Calculations on an H atom (neighbours Ga at 1.62 Å (which has 3 O), Ga at 1.80 Å (4 O); nearest O at 2.56 and 2.76 Å) at an O vacancy holding one H (charge -1; as H on metal; the missing O was bonded to 3 Ga; nearest metals Ga at 1.8 Å, Ga at 1.8 Å, Ga at 2.6 Å, Ga at 3.4 Å and Ga at 3.5 Å) in amorphous In-Ga oxide (In:Ga = 1:5) with HSE06 on r2SCAN geometries (remark: such values missed their lab check, which had only other elements; a learned potential made the glass; metals trap two of the electrons, and in HSE06 such forms are almost never as stable as charge +1; includes a lasting rearrangement of the glass) yield a quadrupole coupling C_Q of ²H of 0.104 MHz and a field-gradient asymmetry η of 0.03. Calculations on an H atom (neighbours Zn at 1.77 Å (which has 2 O), Zn at 1.80 Å (3 O); nearest O at 2.60 and 2.70 Å) at an O vacancy with one H 2.3 Å away (charge -1; as H on metal; the missing O was bonded to 1 Ga and 3 Zn; the metals nearest to the vacant site are Zn at 1.3 Å, Ga at 1.5 Å, Zn at 2.0 Å, Zn at 2.4 Å and Zn at 3.5 Å) in amorphous gallium zinc oxide with an atomic Ga:Zn ratio of 1:5 with r²SCAN (remark: such values missed their lab check, which had only other elements; a learned potential made the glass; metals trap two of the electrons, and in HSE06 such forms are almost never as stable as charge +1) yield a quadrupole coupling C_Q of ²H of -0.029 MHz and a field-gradient asymmetry η of 0.65. With r²SCAN, we obtain for an H atom (neighbours Ga at 1.58 Å (which has 3 O); nearest O at 2.55 and 2.56 Å) at an O vacancy holding one H (charge +1; as H on metal; the missing O was bonded to 3 Ga; nearest metals Ga at 1.9 Å, Ga at 2.2 Å, Ga at 2.6 Å, Ga at 2.7 Å and Ga at 2.9 Å) in amorphous Ga2O3 (remark: such values missed their lab check, which had only other elements; a learned potential made the glass) a quadrupole coupling C_Q of ²H of 0.070 MHz and a field-gradient asymmetry η of 0.02. Calculations on an H atom (neighbours In at 1.85 Å (which has 5 O), In at 2.10 Å (4 O); nearest O at 2.49 and 2.51 Å) at an O vacancy holding one H (charge -1; as H on metal; the missing O was bonded to 3 In and 1 Zn; nearest metals In at 2.0 Å, Zn at 2.2 Å, In at 2.3 Å, In at 2.3 Å and Ga at 3.0 Å) in amorphous In-Ga-Zn oxide (In:Ga:Zn = 3:1:1) with r²SCAN (remark: such values missed their lab check, which had only other elements; a learned potential made the glass; it may ionize in a larger cell; metals trap two of the electrons, and in HSE06 such forms are almost never as stable as charge +1; includes a lasting rearrangement of the glass) yield a quadrupole coupling C_Q of ²H of 0.039 MHz and a field-gradient asymmetry η of 0.56. With LAK on r2SCAN geometries, we obtain for an H atom (neighbours Zn at 1.88 Å (which has 4 O), Zn at 1.90 Å (3 O), Zn at 1.97 Å (4 O); nearest O at 2.92 and 2.95 Å) at an O vacancy holding one H (charge +1; as H on metal; the missing O was bonded to 4 Zn; nearest metals Zn at 1.9 Å, Zn at 2.0 Å, Zn at 2.0 Å, Zn at 3.0 Å and Zn at 3.5 Å) in amorphous In-Zn oxide (In:Zn = 1:3) (remark: such values missed their lab check, which had only other elements; a learned potential made the glass) a quadrupole coupling C_Q of ²H of -0.029 MHz and a field-gradient asymmetry η of 0.66. With LAK on r2SCAN geometries, we obtain for an H atom (of a hydroxyl; nearest O at 1.000 and 1.65 Å; its O has Ga at 1.88 Å (which has 4 O), In at 2.21 Å (6 O)) at interstitial H (charge +1; as a hydroxyl; nearest metals Ga at 2.3 Å, In at 2.6 Å, Ga at 2.8 Å, Ga at 2.8 Å and Ga at 2.9 Å) in amorphous In-Ga-Zn oxide (In:Ga:Zn = 1:2:1) (remark: such values missed their lab check, which had only other elements; a learned potential made the glass) a quadrupole coupling C_Q of ²H of 0.193 MHz and a field-gradient asymmetry η of 0.10. Calculations on an H atom (neighbours Ga at 1.52 Å (which has 3 O), In at 2.14 Å (5 O); nearest O at 2.40 and 2.44 Å; H at 2.24 Å) at an O vacancy holding two H (charge 0; as two H on metals; the missing O was bonded to 2 In and 2 Ga; nearest metals Ga at 2.2 Å, In at 2.3 Å, In at 2.4 Å, Ga at 2.5 Å and In at 3.4 Å) in amorphous In-Ga-Zn oxide (In:Ga:Zn = 2:3:1) with HSE06 on r2SCAN geometries (remark: such values missed their lab check, which had only other elements; a learned potential made the glass) yield a quadrupole coupling C_Q of ²H of 0.109 MHz and a field-gradient asymmetry η of 0.06. With HSE06 on r2SCAN geometries, we obtain for an H atom (of a hydroxyl; nearest O at 0.972 and 2.32 Å; its O has Ga at 2.05 Å (which has 5 O), Zn at 2.15 Å (4 O), In at 2.33 Å (5 O)) at interstitial H (charge +1; as a hydroxyl; nearest metals Ga at 2.4 Å, Zn at 2.6 Å, In at 2.7 Å, Ga at 3.2 Å and Zn at 3.3 Å) in amorphous InGaZnO4 of low density (4.75 g/cm³) (remark: such values missed their lab check, which had only other elements; a learned potential made the glass; includes a lasting rearrangement of the glass) a quadrupole coupling C_Q of ²H of 0.284 MHz and a field-gradient asymmetry η of 0.03. With r²SCAN, we obtain for an H atom (neighbours In at 1.80 Å (which has 4 O); nearest O at 2.85 and 2.88 Å) at interstitial H (charge -1; as H on metal; nearest metals In at 1.8 Å, In at 3.1 Å, In at 3.4 Å, In at 3.5 Å and In at 3.5 Å) in amorphous In-Ga-Zn-O (In:Ga:Zn = 4:1:1) (remark: such values missed their lab check, which had only other elements; a learned potential made the glass; usually not the lowest form at this charge) a quadrupole coupling C_Q of ²H of 0.049 MHz and a field-gradient asymmetry η of 0.01. With HSE06 on r2SCAN geometries, we obtain for an H atom (of a hydroxyl; nearest O at 0.979 and 1.93 Å; its O has Zn at 2.00 Å (which has 5 O), In at 2.26 Å (6 O), In at 2.33 Å (6 O)) at an O vacancy holding two H (charge +2; as one H on metal and a hydroxyl; the missing O was bonded to 3 In and 1 Ga; nearest metals Ga at 1.8 Å, In at 2.2 Å, In at 2.5 Å, In at 2.8 Å and In at 3.6 Å) in amorphous In-Ga-Zn-O (In:Ga:Zn = 10:1:1) (remark: such values missed their lab check, which had only other elements; a learned potential made the glass; includes a lasting rearrangement of the glass) a quadrupole coupling C_Q of ²H of 0.252 MHz and a field-gradient asymmetry η of 0.04. With r²SCAN, we obtain for an H atom (neighbours Zn at 1.60 Å (which has 3 O), Zn at 1.82 Å (4 O); nearest O at 2.43 and 2.67 Å) at interstitial H (charge -1; as H on metal; nearest metals Zn at 1.6 Å, Zn at 1.8 Å, Ga at 2.9 Å, Zn at 3.2 Å and Zn at 3.3 Å) in amorphous gallium zinc oxide with an atomic Ga:Zn ratio of 1:1 (remark: such values missed their lab check, which had only other elements; a learned potential made the glass; usually not the lowest form at this charge) a quadrupole coupling C_Q of ²H of 0.048 MHz and a field-gradient asymmetry η of 0.68. Calculations on an H atom (neighbours In at 1.84 Å (which has 5 O), Zn at 1.92 Å (3 O); nearest O at 2.73 and 2.75 Å) at an O vacancy holding one H (charge -1; as H on metal; the missing O was bonded to 1 In, 2 Ga and 1 Zn; nearest metals Zn at 2.1 Å, In at 2.2 Å, Ga at 2.2 Å, Ga at 2.8 Å and Zn at 3.1 Å) in amorphous In-Ga-Zn-O (In:Ga:Zn = 1:4:1) with r²SCAN (remark: such values missed their lab check, which had only other elements; a learned potential made the glass; it may ionize in a larger cell; metals trap two of the electrons, and in HSE06 such forms are almost never as stable as charge +1) yield a quadrupole coupling C_Q of ²H of 0.048 MHz and a field-gradient asymmetry η of 0.20. With r²SCAN, we obtain for an H atom (of a hydroxyl; nearest O at 1.002 and 1.71 Å; its O has Ga at 1.89 Å (which has 4 O), Zn at 2.03 Å (4 O), Zn at 2.35 Å (3 O)) at interstitial H (charge -1; as a hydroxyl; nearest metals Ga at 2.5 Å, Zn at 2.5 Å, Zn at 2.5 Å, Zn at 2.6 Å and Ga at 2.7 Å) in amorphous gallium zinc oxide with an atomic Ga:Zn ratio of 2:1 (remark: such values missed their lab check, which had only other elements; a learned potential made the glass; metals trap two of the electrons; includes a lasting rearrangement of the glass) a quadrupole coupling C_Q of ²H of 0.189 MHz and a field-gradient asymmetry η of 0.05. Calculations on an H atom (neighbours Ga at 1.55 Å (which has 3 O); nearest O at 2.63 and 2.76 Å) at interstitial H (charge -1; as H on metal; nearest metals Ga at 1.5 Å, In at 2.7 Å, Ga at 2.8 Å, Ga at 3.5 Å and Ga at 3.6 Å) in amorphous In-Ga oxide (In:Ga = 1:2) with r²SCAN (remark: such values missed their lab check, which had only other elements; a learned potential made the glass; usually not the lowest form at this charge; includes a lasting rearrangement of the glass) yield a quadrupole coupling C_Q of ²H of 0.079 MHz and a field-gradient asymmetry η of 0.11.